Relaxed structures from a DFT study of a Si vacancy near the interface of SiO2 on 4H-SiC(1-100)

They can include metastable forms and reference structures, such as a clean host or a free molecule. Learned potentials proposed many of the starting structures, and made any amorphous part.

A periodic cell (C80H4O69Si111, charge +2), relaxed in HSE06:
264
Lattice="12.3112 0 0 0 10.0772 0 -0.1149 0.7693 25.09" pbc="T T T"
Si 7.625 5.187 0.184
Si 4.525 5.301 0.176
C 7.766 7.093 0.203
C 4.606 7.213 0.166
H 3.044 10.049 0.206
Si 1.483 5.313 0.326
C 1.493 7.202 0.261
Si 10.755 5.165 0.359
C 10.746 7.056 0.378
Si 6.166 7.79 1.048
Si 6.095 2.716 1.135
Si 3.026 2.809 1.124
C 6.075 4.599 1.059
C 9.154 4.563 1.136
Si 3.061 7.78 1.14
Si 9.189 2.72 1.225
Si 12.301 2.67 1.165
C 12.303 4.557 1.193
C 3.038 4.7 1.201
Si 9.217 7.776 1.198
Si 12.282 7.779 1.196
C 3.046 9.648 1.23
C 6.165 9.675 1.167
C 9.196 9.673 1.19
C 12.234 9.658 1.224
Si 4.601 0.228 2.028
C 1.532 2.108 2.043
C 4.551 2.125 2.009
Si 1.499 0.217 2.059
Si 7.665 0.211 2.068
Si 10.718 0.211 2.104
C 7.634 2.106 2.066
C 10.745 2.103 2.079
Si 6.108 5.24 2.865
Si 9.184 5.234 2.908
C 6.149 7.138 2.857
C 3.058 7.164 2.942
Si 12.286 5.226 2.954
Si 3.045 5.277 2.954
C 9.21 7.129 2.955
C 12.283 7.126 2.967
Si 1.514 2.731 3.814
Si 4.561 2.74 3.784
Si 7.652 2.74 3.806
Si 10.752 2.734 3.823
C 4.589 4.631 3.815
C 7.644 4.618 3.796
C 10.726 4.621 3.827
Si 7.664 7.745 3.794
Si 10.739 7.749 3.846
Si 1.514 7.77 3.836
Si 4.614 7.77 3.79
C 7.667 9.639 3.833
C 1.499 9.658 3.848
C 4.607 9.659 3.835
C 1.512 4.62 3.854
C 10.721 9.64 3.888
Si 3.052 0.208 4.706
Si 6.148 0.235 4.659
Si 9.174 0.23 4.689
Si 12.274 0.209 4.732
C 3.046 2.102 4.701
C 6.11 2.105 4.666
C 9.201 2.105 4.695
C 12.28 2.103 4.712
Si 4.6 5.249 5.586
Si 7.658 5.228 5.57
Si 10.723 5.247 5.6
Si 1.504 5.251 5.617
C 1.51 7.148 5.627
C 7.667 7.119 5.579
C 4.633 7.171 5.602
C 10.708 7.162 5.641
Si 6.105 2.69 6.428
Si 3.035 2.726 6.46
Si 9.224 2.691 6.464
Si 12.279 2.728 6.473
C 3.057 4.617 6.495
C 6.136 4.581 6.465
C 9.186 4.585 6.484
C 12.26 4.618 6.498
Si 3.069 7.759 6.492
Si 6.193 7.787 6.479
Si 9.143 7.786 6.497
Si 12.266 7.759 6.514
C 3.087 9.649 6.491
C 12.232 9.65 6.512
C 6.355 9.745 6.551
C 8.975 9.745 6.582
C 7.662 0.343 6.916
C 7.661 1.843 7.239
C 4.586 2.096 7.318
Si 10.684 0.232 7.401
C 1.494 2.092 7.35
C 10.748 2.108 7.391
Si 1.502 10.276 7.374
Si 4.65 10.302 7.353
Si 6.13 5.205 8.223
Si 3.052 5.22 8.28
Si 9.2 5.211 8.254
Si 12.261 5.224 8.28
C 3.066 7.115 8.275
C 6.166 7.139 8.252
C 9.187 7.149 8.277
C 12.266 7.117 8.295
Si 7.665 2.603 9.064
Si 1.487 2.695 9.118
Si 4.593 2.696 9.067
C 7.657 4.518 9.054
C 1.487 4.583 9.146
Si 4.62 7.711 9.147
C 1.501 9.624 9.146
C 4.64 9.595 9.1
Si 10.755 2.706 9.174
C 4.619 4.586 9.162
C 10.715 4.599 9.208
Si 1.512 7.733 9.157
Si 7.672 7.683 9.209
Si 10.731 7.728 9.193
C 10.716 9.618 9.161
C 3.058 2.035 9.896
C 6.128 2.01 9.926
C 9.18 2.021 9.993
Si 3.067 10.221 10.002
Si 6.114 10.223 10.034
C -0.02 2.088 10.096
Si 9.261 10.242 10.118
Si -0.024 10.266 10.088
Si 7.645 5.165 10.821
Si 1.48 5.22 10.918
C 1.517 7.112 10.928
C 4.671 7.093 10.926
Si 4.645 5.197 10.976
Si 10.72 5.235 11.019
C 7.68 7.091 10.956
C 10.706 7.131 10.993
Si 3.037 2.684 11.601
Si 6.075 2.641 11.703
C 3.034 4.57 11.729
Si 9.203 2.651 11.786
C 6.209 4.511 11.831
C 9.12 4.531 11.761
Si -0.028 7.74 11.811
Si 3.109 7.675 11.769
C 3.084 9.55 11.77
C 6.157 9.636 11.764
Si -0.011 2.738 11.922
C -0.048 4.631 11.923
Si 6.168 7.76 11.855
Si 9.18 7.774 11.902
C -0.02 9.608 11.872
C 9.216 9.655 11.857
C 1.618 2.03 12.639
C 4.519 2.066 12.566
C 7.605 2.088 12.627
Si 4.587 10.26 12.643
C 10.732 2.062 12.696
Si 1.577 10.2 12.685
Si 7.651 10.304 12.694
Si 10.781 10.272 12.813
O 8.695 4.904 13.108
O 3.289 6.905 13.213
O 12.228 7.081 13.303
Si 2.989 5.317 13.442
Si 7.155 4.419 13.516
O 6.383 7.477 13.47
O 8.962 7.531 13.518
Si 0.075 5.488 13.626
H 10.65 2.462 13.717
O 2.132 2.509 13.91
O 7.31 2.805 13.854
H 4.649 9.796 14.041
Si 3.77 2.761 14.116
O 1.564 5.23 14.172
O 1.746 9.673 14.197
O 7.605 9.696 14.193
O 4.012 4.384 14.291
Si 7.652 8.068 14.362
O 10.828 9.813 14.369
O 6.635 5.099 14.837
O 11.385 5.066 14.805
O 4.21 2.069 15.471
O 2.798 7.715 15.742
Si 1.775 8.977 15.665
O 7.652 7.807 15.944
O 0.244 8.517 15.946
Si 11.193 9.4 15.913
Si 11.348 4.663 16.382
Si 6.118 5.146 16.377
O 5.081 6.388 16.442
O 11.033 3.079 16.451
O 9.952 8.664 16.597
O 2.305 10.088 16.722
O 11.52 0.609 16.801
Si 3.995 7.504 16.836
Si 4.214 2.818 16.916
O 5.503 3.764 16.938
O 2.97 3.83 17.094
O 0.472 4.91 17.121
O 10.145 5.436 17.105
O 4.634 9.002 17.074
O 7.451 5.256 17.222
Si 8.511 8.344 17.261
Si 11.707 2.025 17.48
O 0.945 2.41 17.712
Si 3.607 10.128 17.705
Si 1.547 3.909 17.84
O 4.206 1.544 17.911
Si 8.807 5.517 18.012
O 7.782 9.629 17.972
O 3.272 7.088 18.224
O 8.679 7.124 18.342
O 11.043 2.142 18.935
O 8.868 4.357 19.153
O 3.194 9.583 19.17
O 1.811 4.327 19.373
Si 8.014 10.207 19.51
Si 3.339 8.012 19.559
O 9.585 9.791 19.636
O 7.883 1.786 19.792
O 4.812 7.777 20.163
Si 8.55 3.248 20.323
O 11.697 8.176 20.365
Si 11.28 2.173 20.537
O 2.085 7.626 20.471
O 7.007 9.32 20.476
Si 10.673 9.389 20.754
Si 1.204 4.349 20.869
O 0.194 3.099 21.02
O 11.53 0.658 21.058
O 9.901 2.8 21.097
O 0.402 5.752 21.058
Si 0.616 7.358 21.074
Si 6.106 8.077 21.073
O 6.932 6.69 21.259
O 7.785 4.19 21.445
O 2.429 4.161 21.952
O 9.684 8.989 21.963
Si 7.797 5.654 22.167
O 9.233 6.435 22.38
O 5.49 8.363 22.539
O 0.63 7.905 22.587
Si 9.376 7.904 23.078
O 2.932 8.99 23.141
Si 2.737 4.526 23.492
Si 4.472 8.95 23.614
O 7.307 5.48 23.723
Si 1.403 8.805 23.654
O 0.766 10.315 23.72
O 4.084 5.437 23.769
O 4.96 10.513 23.754
O 7.645 0.921 23.88
O 10.496 0.885 23.916
O 1.456 5.436 23.927
O 8.009 8.265 23.93
H 10.698 5.51 24.043
O 10.648 8.131 24.068
Si 6.167 1.14 24.554
Si 11.982 1.055 24.582
Si 9.071 1.228 24.605
O 2.855 3.286 24.579
O -0.09 2.67 24.788
O 5.954 2.746 24.756
O 9.085 2.847 24.823

A periodic cell (C80H4O69Si111, charge +1, net moment 1 μB), relaxed in HSE06:
264
Lattice="12.3112 0 0 0 10.0772 0 -0.1149 0.7693 25.09" pbc="T T T"
Si 7.61 5.158 0.196
Si 4.512 5.268 0.187
C 7.749 7.065 0.216
C 4.591 7.182 0.17
H 3.011 10.016 0.192
Si 1.462 5.281 0.333
C 1.467 7.171 0.262
Si 10.73 5.136 0.375
C 10.721 7.029 0.391
Si 3.01 2.775 1.134
C 6.062 4.567 1.07
Si 3.037 7.747 1.136
Si 6.15 7.758 1.064
Si 12.274 2.64 1.18
Si 6.082 2.684 1.164
C 9.133 4.533 1.155
C 12.283 4.527 1.198
C 3.022 4.665 1.202
Si 9.193 7.747 1.224
Si 12.257 7.75 1.207
C 3.016 9.617 1.216
C 6.147 9.643 1.198
C 9.158 9.645 1.24
C 12.198 9.629 1.237
Si 9.167 2.689 1.259
Si 4.568 0.191 2.027
C 1.512 2.077 2.044
C 4.535 2.087 2.025
Si 1.47 0.185 2.054
Si 7.629 0.186 2.138
Si 10.688 0.183 2.146
C 7.614 2.078 2.104
C 10.725 2.076 2.102
Si 6.101 5.202 2.883
Si 9.167 5.204 2.933
C 3.031 7.121 2.928
C 6.134 7.103 2.868
Si 3.031 5.233 2.959
Si 12.266 5.196 2.964
C 9.188 7.101 2.976
C 12.259 7.096 2.968
Si 1.497 2.699 3.819
Si 4.554 2.687 3.811
C 4.581 4.578 3.817
C 7.629 4.587 3.825
C 10.714 4.594 3.839
Si 1.49 7.736 3.83
Si 4.579 7.723 3.771
Si 7.646 7.722 3.822
C 1.464 9.624 3.829
C 4.55 9.611 3.813
Si 7.645 2.693 3.855
Si 10.731 2.705 3.854
C 1.5 4.587 3.853
Si 10.722 7.735 3.864
C 7.623 9.607 3.927
C 10.682 9.623 3.918
Si 3.004 0.171 4.686
Si 6.048 0.154 4.71
Si 12.253 0.184 4.739
C 6.101 2.034 4.721
C 3.028 2.063 4.7
C 9.19 2.087 4.739
C 12.271 2.08 4.721
Si 9.15 0.203 4.82
Si 1.501 5.218 5.619
Si 4.596 5.174 5.591
Si 7.661 5.209 5.603
Si 10.725 5.236 5.613
C 1.494 7.11 5.611
C 4.575 7.096 5.563
C 7.651 7.143 5.609
C 10.711 7.144 5.64
Si 6.089 7.664 6.445
Si 6.18 2.61 6.491
Si -0.024 2.715 6.486
Si 3.047 2.689 6.462
Si 9.233 2.686 6.515
C 6.146 4.534 6.479
C 3.057 4.58 6.497
C 9.199 4.586 6.498
C 12.267 4.605 6.503
Si 3.034 7.719 6.479
Si 12.269 7.745 6.513
Si 9.179 7.803 6.536
C 3.026 9.607 6.454
C 12.272 9.631 6.505
C 9.101 9.736 6.649
C 4.61 2.036 7.307
Si 4.552 10.234 7.293
C 7.758 1.879 7.404
C 1.51 2.078 7.353
C 10.781 2.102 7.409
Si 1.498 10.264 7.375
Si 10.763 10.29 7.425
C 8.061 0.341 7.586
Si 6.144 5.215 8.224
C 6.159 7.149 8.215
Si -0.037 5.235 8.285
Si 3.063 5.22 8.279
Si 9.228 5.239 8.266
C -0.024 7.126 8.29
C 3.072 7.115 8.26
C 9.232 7.13 8.269
C 4.652 9.612 9.045
C 7.765 9.744 8.956
Si 1.506 2.705 9.121
Si 4.618 2.704 9.065
Si 7.707 2.697 9.124
C 1.504 4.593 9.144
C 4.626 4.599 9.144
C 7.677 4.594 9.076
Si 4.633 7.731 9.124
Si 7.712 7.817 9.093
C 1.529 9.634 9.143
Si 10.781 2.734 9.193
C 10.745 4.622 9.214
Si 1.528 7.747 9.152
Si 10.754 7.761 9.19
C 10.795 9.65 9.183
C 3.08 2.054 9.889
C 6.135 2.092 9.931
Si 6.195 10.3 9.891
C 9.234 2.103 10.03
Si 3.095 10.238 9.968
Si 9.264 10.307 10.033
C 0.013 2.108 10.105
Si 0.011 10.282 10.089
Si 7.671 5.26 10.818
Si 1.5 5.244 10.913
C 1.54 7.135 10.923
C 4.69 7.124 10.896
C 7.704 7.181 10.876
Si 4.669 5.23 10.963
Si 10.739 5.275 11.022
C 10.734 7.167 10.988
Si 3.064 2.71 11.59
Si 6.095 2.697 11.686
C 3.058 4.598 11.72
C 3.119 9.579 11.745
C 6.193 9.702 11.661
Si 9.239 2.713 11.795
C 6.231 4.573 11.823
C 9.136 4.593 11.773
Si 3.139 7.704 11.752
Si -0.006 7.774 11.808
Si 6.204 7.832 11.782
Si 9.195 7.847 11.848
C 9.252 9.719 11.811
Si 0.016 2.765 11.921
C -0.024 4.661 11.922
C 0.016 9.638 11.877
C 1.647 2.06 12.634
C 4.546 2.107 12.557
C 7.627 2.145 12.609
Si 4.645 10.297 12.579
Si 7.677 10.356 12.625
C 10.764 2.106 12.711
Si 1.613 10.231 12.667
Si 10.791 10.31 12.783
O 8.703 4.969 13.121
O 3.317 6.931 13.198
O -0.055 7.11 13.301
Si 3.015 5.344 13.429
O 6.399 7.535 13.406
Si 7.165 4.467 13.497
O 8.974 7.588 13.469
Si 0.104 5.518 13.616
H 10.706 2.488 13.739
O 7.322 2.853 13.844
O 2.156 2.534 13.911
H 4.723 9.819 13.973
Si 3.795 2.784 14.103
O 7.608 9.75 14.134
O 1.592 5.262 14.169
O 1.795 9.707 14.185
O 4.028 4.408 14.292
Si 7.662 8.126 14.3
O 10.835 9.841 14.348
O 6.626 5.143 14.82
O 11.418 5.098 14.808
O 4.227 2.09 15.465
Si 1.794 9.008 15.644
O 2.814 7.742 15.734
O 7.665 7.859 15.89
O 0.262 8.55 15.923
Si 11.205 9.427 15.879
Si 11.37 4.69 16.376
Si 6.126 5.168 16.357
O 11.047 3.107 16.453
O 5.093 6.413 16.459
O 9.972 8.69 16.586
O 2.317 10.109 16.721
O 11.532 0.631 16.781
Si 4.002 7.528 16.831
Si 4.229 2.838 16.904
O 5.512 3.791 16.936
O 2.981 3.844 17.097
O 0.488 4.929 17.134
O 10.167 5.458 17.108
O 4.645 9.022 17.085
O 7.469 5.267 17.192
Si 8.517 8.37 17.217
Si 11.715 2.04 17.469
O 0.951 2.425 17.719
Si 3.616 10.152 17.702
Si 1.56 3.921 17.84
O 4.219 1.566 17.908
Si 8.814 5.54 17.991
O 7.79 9.648 17.954
O 3.262 7.114 18.216
O 8.673 7.149 18.305
O 11.042 2.133 18.925
O 8.862 4.381 19.141
O 3.199 9.608 19.17
O 1.828 4.329 19.378
Si 3.329 8.033 19.55
Si 8.005 10.214 19.495
O 9.571 9.795 19.649
O 7.877 1.798 19.776
O 4.798 7.783 20.163
Si 8.542 3.264 20.304
O 11.684 8.181 20.371
Si 11.27 2.176 20.527
O 2.071 7.651 20.46
O 6.992 9.327 20.461
Si 10.657 9.39 20.766
Si 1.205 4.346 20.867
O 0.187 3.101 21.007
O 0.406 5.753 21.046
O 11.509 0.665 21.068
O 9.894 2.817 21.078
Si 0.608 7.361 21.068
Si 6.092 8.086 21.071
O 6.917 6.698 21.267
O 7.769 4.196 21.43
O 2.42 4.145 21.958
O 9.674 8.979 21.976
Si 7.781 5.653 22.168
O 9.22 6.429 22.375
O 5.472 8.376 22.534
O 0.619 7.888 22.586
Si 9.363 7.89 23.089
O 2.912 8.978 23.157
Si 2.724 4.499 23.503
Si 4.454 8.932 23.628
O 7.298 5.465 23.725
Si 1.38 8.784 23.666
O 0.728 10.288 23.731
O 4.073 5.409 23.776
O 4.938 10.494 23.788
O 10.455 0.848 23.949
O 7.622 0.883 23.907
O 1.44 5.406 23.932
O 7.994 8.239 23.942
H 10.664 5.486 24.057
O 10.634 8.104 24.08
Si 11.945 1.023 24.604
Si 6.15 1.11 24.59
O 2.844 3.255 24.584
Si 9.037 1.196 24.651
O 12.186 2.639 24.799
O 5.947 2.717 24.783
O 9.05 2.815 24.855

A periodic cell (C80H4O69Si111, charge +1, net moment 1 μB), relaxed in HSE06:
264
Lattice="12.3112 0 0 0 10.0772 0 -0.1149 0.7693 25.09" pbc="T T T"
Si 7.626 5.188 0.192
Si 4.527 5.301 0.182
C 7.767 7.093 0.206
C 4.607 7.213 0.167
H 3.034 10.048 0.196
Si 1.482 5.314 0.329
C 1.492 7.203 0.26
Si 10.753 5.166 0.366
C 10.745 7.057 0.381
Si 6.096 2.714 1.138
Si 3.027 2.807 1.129
C 6.075 4.599 1.06
C 9.154 4.563 1.139
Si 3.06 7.782 1.144
Si 6.167 7.792 1.056
Si 9.189 2.719 1.229
Si 12.299 2.669 1.168
C 12.303 4.556 1.192
C 3.037 4.7 1.2
Si 9.217 7.778 1.204
Si 12.282 7.78 1.199
C 3.044 9.649 1.22
C 6.167 9.676 1.165
C 9.196 9.674 1.188
C 12.236 9.659 1.218
Si 4.598 0.226 2.028
C 1.531 2.108 2.043
C 4.551 2.125 2.007
Si 1.5 0.215 2.059
Si 7.666 0.212 2.08
Si 10.72 0.209 2.107
C 7.635 2.108 2.064
C 10.746 2.103 2.078
Si 6.11 5.241 2.872
Si 9.182 5.236 2.915
C 6.15 7.139 2.858
C 3.057 7.162 2.94
Si 12.284 5.224 2.958
Si 3.046 5.275 2.958
C 9.209 7.13 2.956
C 12.283 7.125 2.965
Si 1.514 2.727 3.818
Si 4.568 2.736 3.789
Si 7.652 2.734 3.813
Si 10.745 2.73 3.829
C 4.588 4.629 3.815
C 7.644 4.619 3.8
C 10.726 4.62 3.827
Si 1.514 7.769 3.837
Si 4.613 7.777 3.791
Si 7.664 7.756 3.803
Si 10.739 7.756 3.848
C 7.668 9.643 3.831
C 1.499 9.656 3.845
C 4.603 9.662 3.818
C 1.512 4.618 3.853
C 10.725 9.642 3.873
Si 3.056 0.204 4.703
Si 6.144 0.22 4.687
Si 9.177 0.215 4.721
Si 12.269 0.204 4.729
C 3.047 2.099 4.699
C 6.11 2.105 4.665
C 9.201 2.104 4.693
C 12.279 2.101 4.711
Si 1.504 5.247 5.62
Si 7.658 5.241 5.576
Si 4.601 5.253 5.588
Si 10.721 5.251 5.602
C 1.51 7.144 5.626
C 7.666 7.131 5.586
C 4.629 7.17 5.599
C 10.711 7.162 5.638
Si 6.126 2.694 6.426
Si 3.043 2.719 6.461
Si 9.201 2.694 6.461
Si 12.271 2.721 6.475
C 3.058 4.613 6.494
C 6.132 4.592 6.464
C 9.188 4.594 6.483
C 12.259 4.614 6.497
Si 3.069 7.759 6.489
Si 6.185 7.811 6.483
Si 9.15 7.809 6.502
Si 12.265 7.759 6.511
C 3.082 9.647 6.49
C 12.236 9.647 6.511
C 6.311 9.741 6.511
C 9.015 9.741 6.546
C 7.657 0.348 6.947
C 7.66 1.888 7.253
C 1.494 2.089 7.348
C 4.594 2.091 7.314
Si 4.661 10.285 7.344
C 10.739 2.102 7.387
Si 1.502 10.273 7.369
Si 10.669 10.293 7.392
Si 6.134 5.21 8.223
Si 3.055 5.217 8.278
Si 9.197 5.215 8.253
Si 12.258 5.22 8.278
C 3.067 7.113 8.275
C 6.168 7.142 8.257
C 9.188 7.149 8.282
C 12.266 7.114 8.295
Si 7.665 2.602 9.05
Si 1.487 2.691 9.114
Si 4.6 2.687 9.061
C 7.657 4.525 9.062
C 1.487 4.579 9.145
Si 4.624 7.712 9.145
C 1.502 9.621 9.146
C 4.64 9.594 9.105
Si 10.747 2.697 9.168
C 4.621 4.582 9.162
C 10.714 4.594 9.208
Si 1.513 7.731 9.153
Si 7.675 7.702 9.214
Si 10.729 7.729 9.191
C 10.718 9.616 9.167
C 3.059 2.033 9.894
C 6.131 2.006 9.932
C 9.176 2.016 9.999
Si 3.071 10.218 9.998
Si 6.128 10.216 10.027
C -0.021 2.085 10.094
Si 9.244 10.231 10.109
Si -0.028 10.262 10.084
Si 7.647 5.167 10.819
Si 1.48 5.217 10.912
C 1.517 7.109 10.927
C 4.671 7.09 10.928
Si 4.648 5.194 10.972
Si 10.718 5.231 11.014
C 7.681 7.089 10.963
C 10.706 7.127 10.996
Si 3.038 2.68 11.595
Si 6.078 2.636 11.697
C 3.034 4.567 11.728
Si 9.202 2.647 11.78
C 6.21 4.508 11.833
C 9.12 4.527 11.762
Si -0.028 7.738 11.808
Si 3.11 7.672 11.767
C 3.083 9.547 11.772
C 6.157 9.634 11.767
Si -0.013 2.733 11.915
C -0.048 4.628 11.921
Si 6.17 7.759 11.855
Si 9.18 7.772 11.902
C -0.02 9.605 11.873
C 9.217 9.653 11.861
C 1.618 2.028 12.635
C 4.519 2.064 12.566
C 7.605 2.087 12.63
Si 4.588 10.257 12.639
C 10.733 2.06 12.696
Si 1.576 10.199 12.679
Si 7.651 10.302 12.692
Si 10.778 10.27 12.806
O 8.697 4.899 13.113
O 3.284 6.902 13.215
O 12.233 7.079 13.304
Si 2.987 5.313 13.436
Si 7.155 4.414 13.509
O 6.382 7.477 13.475
O 8.964 7.529 13.524
Si 0.077 5.484 13.617
H 10.654 2.46 13.717
O 2.13 2.506 13.91
O 7.311 2.803 13.86
H 4.645 9.799 14.04
Si 3.768 2.759 14.108
O 1.564 5.225 14.173
O 1.743 9.68 14.199
O 7.606 9.696 14.197
O 4.008 4.382 14.294
Si 7.653 8.069 14.358
O 10.829 9.816 14.37
O 6.638 5.096 14.836
O 11.389 5.068 14.806
O 4.203 2.07 15.47
O 2.797 7.719 15.742
Si 1.774 8.981 15.66
O 7.654 7.808 15.944
Si 11.194 9.403 15.908
O 0.245 8.519 15.951
Si 11.349 4.664 16.377
Si 6.118 5.145 16.37
O 5.082 6.39 16.442
O 11.034 3.08 16.453
O 9.956 8.667 16.603
O 2.304 10.088 16.724
O 11.521 0.609 16.805
Si 3.996 7.506 16.831
Si 4.211 2.821 16.91
O 5.5 3.767 16.938
O 2.968 3.833 17.099
O 0.468 4.91 17.128
O 10.143 5.434 17.102
O 4.636 9.005 17.073
O 7.446 5.256 17.225
Si 8.512 8.344 17.257
Si 11.707 2.026 17.48
O 0.945 2.411 17.716
Si 3.607 10.131 17.702
Si 1.545 3.911 17.843
O 4.205 1.547 17.909
Si 8.804 5.517 18.009
O 7.784 9.628 17.975
O 3.273 7.092 18.222
O 8.68 7.124 18.34
O 11.043 2.145 18.935
O 8.868 4.356 19.15
O 3.198 9.586 19.169
O 1.812 4.329 19.376
Si 8.015 10.206 19.512
Si 3.341 8.014 19.557
O 9.586 9.793 19.639
O 7.883 1.787 19.793
O 4.815 7.777 20.158
Si 8.549 3.251 20.325
O 11.7 8.179 20.364
Si 11.28 2.175 20.538
O 2.086 7.628 20.466
O 7.007 9.32 20.477
Si 10.674 9.389 20.759
Si 1.206 4.352 20.875
O 0.193 3.103 21.019
O 11.531 0.66 21.056
O 9.901 2.803 21.096
O 0.402 5.756 21.056
Si 0.619 7.362 21.076
Si 6.104 8.076 21.078
O 6.929 6.688 21.259
O 7.784 4.193 21.443
O 2.429 4.165 21.955
O 9.684 8.987 21.963
Si 7.798 5.657 22.172
O 9.234 6.439 22.371
O 5.482 8.361 22.537
O 0.634 7.91 22.585
Si 9.376 7.904 23.083
O 2.933 8.993 23.14
Si 2.737 4.53 23.5
Si 4.472 8.952 23.622
O 7.312 5.482 23.725
Si 1.405 8.809 23.66
O 0.763 10.316 23.711
O 4.968 10.513 23.748
O 4.085 5.44 23.769
O 7.648 0.923 23.877
O 10.497 0.888 23.913
O 1.455 5.441 23.925
O 8.005 8.259 23.927
H 10.695 5.515 24.047
O 10.648 8.131 24.068
Si 6.17 1.14 24.56
Si 11.983 1.055 24.584
Si 9.072 1.229 24.611
O 2.854 3.287 24.578
O -0.089 2.671 24.786
O 5.955 2.746 24.755
O 9.086 2.849 24.823
